| Formula | Space group | Functional | Remark | Result | lab value |
|---|---|---|---|---|---|
| CsK2Cu3As2 | R-3m | r²SCAN+rVV10 | - | 4s orbital population per As atom (occupied states) 1.7; centre of gravity of the occupied As 4s states with respect to the top of the valence band -10.22 eV; 4p orbital population per As atom (occupied states) 4.5; centre of gravity of the occupied As 4p states with respect to the top of the valence band -1.95 eV | - |
| monoclinic C1 Rh2 Y6 | P2_1/c | DFT-r2SCAN | metallic, and in good metals electrons carry most of the heat | ratio of bulk to shear moduli (K/G) 2.42; longitudinal wave velocity 4.19 km/s; shear sound velocity 2.16 km/s; average speed of sound 2.42 km/s; ΘD 249 K; minimum lattice thermal conductivity 0.57 W m-1 K-1 | - |
| triclinic Cr1 S6 Ti2 Tl2 | P-1 | r²SCAN shifted to the HSE06 gap | - | refractive index at 589 nm for light polarized at 33° to b 1.91; refractive index at 22° from [001] at a wavelength of 589 nm 3.21; refractive index for 589 nm light polarised at an angle of 27° to the a-axis 3.49 | - |
| cubic B16 Ir19 Mg10 | I-43m | DFT-r2SCAN | - | mean Mg Bader volume 6.0 Å^3; mean Ir Bader volume 21.2 Å^3; mean B Bader volume 7.9 Å^3 | - |
| tetragonal Ga1 Rh6 Ti1 | P4/mmm | DFT-r2SCAN | - | worst-axis ρ0λ 11.0 ×10⁻¹⁶ Ω m² | - |
| trigonal Ge1 Pt6 Y2 | P-3m1 | DFT-r2SCAN | - | electric field gradient Vzz at Y 2.66 ×10²¹ V/m²; EFG asymmetry parameter η at the Y site 0.00; electric field gradient Vzz at Ge -7.29 ×10²¹ V/m²; EFG asymmetry parameter η at the Ge site 0.00; abs(CQ) for Ge 34.5 MHz; maximum germanium nuclear quadrupole resonance (NQR) frequency 5.76 MHz | - |
| tetragonal Cr1 O6 Sr2 Ta1 | I4/m | DFT-HSE06 | - | theoretical energy gap 4.0 eV | - |
| Cs2NpV3F12 | C2/m | r²SCAN+U | - | mean atomic volume 17 Å³/atom | - |
| cubic Cl6 Hg2 Na1 U1 | Fm-3m | r²SCAN+U | - | μ_U 1.15 μB; μ_Cl -0.04 μB | - |
| triclinic Ag2 Au1 Cl6 Pb1 | P-1 | r²SCAN+rVV10 | - | ⟨q_Bader⟩(Ag) 0.60 e; ⟨q_Bader⟩(Pb) 1.33 e; ⟨q_Bader⟩(Au) 0.72 e; ⟨q_Bader⟩(Cl) -0.54 e | - |
| triclinic Ba1 Hg1 O7 P2 | P-1 | DFT-r2SCAN | - | mean Ba Bader volume 24.0 Å^3; mean Hg Bader volume 18.3 Å^3; mean P Bader volume 2.9 Å^3; mean O Bader volume 15.1 Å^3 | - |
| tetragonal Ba2 Hf1 S2 Te2 | I4/mmm | r²SCAN+rVV10 shifted to the HSE06 gap | - | static refractive index n(0) 2.78; high-frequency dielectric constant ε∞ 7.73; refractive index at 589 nm 3.23; long-wavelength Δn 0.119; optical anisotropy Δn (589 nm) 0.087; photon energy at which the direct absorption coefficient reaches 1 μm⁻¹ 1.61 eV | - |
| monoclinic Na1 Np1 Rb2 Se4 | P2/m | r²SCAN+rVV10 | - | hole effective mass along [010] 1.4 m_e; mh* (2° from c) 20 m_e | - |
| monoclinic B1 F3 O1 Pb1 | P2_1/c | r²SCAN+rVV10 | - | mean atomic volume 12 Å³/atom | - |
| cubic Al2 Co1 Ir1 | Fm-3m | DFT-r2SCAN | - | formation energy -0.8 eV/atom | - |
| B-type dysprosium oxide | - | r²SCAN shifted to the HSE06 gap | - | refractive index for 589 nm light polarised at an angle of 11° to the a-axis 1.96; refractive index at 21° from [001] at a wavelength of 589 nm 2.00; refractive index n along [010] at λ = 589 nm 2.01 | refractive index 2.035 (B, at 589 nm) |